Task: estimate the r²SCAN result for He at an interstitial site ($\mathrm{He_{i}}$) in C$_8$Nb$_3$Sc$_6$ (#1).
Answer: E$_b$ of one added He atom -0.86 eV, relaxation volume Ω$_{rel}$ of an interstitial helium atom 3.5 Å^3 and net spin moment change of the simulation cell after inserting one helium atom -0.85 μ_B

Task: estimate the r²SCAN result for interstitial He in Sr2Hf6N9 (P-31m) (remark: in a cell of 17 atoms).
Answer: E$_b$ of one added He atom -0.32 eV and relaxation volume Ω$_{rel}$ of an interstitial helium atom 1.0 Å^3

Task: estimate the r²SCAN result for interstitial He in CaNi9Rh3Ge2As5 (Pm) (remark: in a cell of 40 atoms).
Answer: E$_b$ of one added He atom -0.42 eV and relaxation volume Ω$_{rel}$ of an interstitial helium atom 2.2 Å^3

Q: What does r²SCAN give for He at an interstitial site ($\mathrm{He_{i}}$) in LaNi$_2$Si$_2$ (#139) (remark: in a cell of 15 atoms)?
A: The E$_b$ of one added He atom is -2.12 eV and the relaxation volume Ω$_{rel}$ of an interstitial helium atom is 9.7 Å^3.

Q: What does r²SCAN give for He at an interstitial site ($\mathrm{He_{i}}$) in C$_8$Sc$_6$WZr$_2$ (#148) (remark: in a cell of 17 atoms)?
A: The E$_b$ of one added He atom is -0.56 eV and the relaxation volume Ω$_{rel}$ of an interstitial helium atom is 1.5 Å^3.

Q: What does r²SCAN give for He at an interstitial site ($\mathrm{He_{i}}$) in orthorhombic perovskite NaO$_3$Ta (#62) (remark: in a cell of 20 atoms)?
A: The E$_b$ of one added He atom is -1.13 eV and the relaxation volume Ω$_{rel}$ of an interstitial helium atom is 6.5 Å^3.

Q: What does r²SCAN give for He at an interstitial site ($\mathrm{He_{i}}$) in C$_5$Ta$_6$ (#12) (remark: in a cell of 22 atoms)?
A: The E$_b$ of one added He atom is -3.87 eV and the relaxation volume Ω$_{rel}$ of an interstitial helium atom is 5.7 Å^3.

Q: What does r²SCAN give for interstitial He in Pt5Cd2AlSi7 (C2/c)?
A: The E$_b$ of one added He atom is -1.02 eV, the relaxation volume Ω$_{rel}$ of an interstitial helium atom is 3.3 Å^3 and the net spin moment change of the simulation cell after inserting one helium atom is 0.00 μ_B.

Task: estimate the r²SCAN result for He at an interstitial site ($\mathrm{He_{i}}$) in N$_8$Sc$_5$Ta$_2$ (#71).
Answer: E$_b$ of one added He atom -0.70 eV, relaxation volume Ω$_{rel}$ of an interstitial helium atom 1.8 Å^3 and net spin moment change of the simulation cell after inserting one helium atom 0.00 μ_B

Task: estimate the r²SCAN result for He at an interstitial site ($\mathrm{He_{i}}$) in N$_2$O$_3$Zr$_3$ (#2).
Answer: E$_b$ of one added He atom -0.40 eV, relaxation volume Ω$_{rel}$ of an interstitial helium atom 1.0 Å^3 and net spin moment change of the simulation cell after inserting one helium atom 0.00 μ_B

Task: estimate the r²SCAN result for He at an interstitial site ($\mathrm{He_{i}}$) in Ac$_2$Hf$_2$O$_7$ (#227).
Answer: E$_b$ of one added He atom -0.87 eV, relaxation volume Ω$_{rel}$ of an interstitial helium atom 2.2 Å^3 and net spin moment change of the simulation cell after inserting one helium atom 0.00 μ_B

Q: What does r²SCAN give for interstitial He in KTi6Ru6Al2Bi2 (Pmm2)?
A: The E$_b$ of one added He atom is -0.56 eV, the relaxation volume Ω$_{rel}$ of an interstitial helium atom is 16.1 Å^3 and the net spin moment change of the simulation cell after inserting one helium atom is 0.00 μ_B.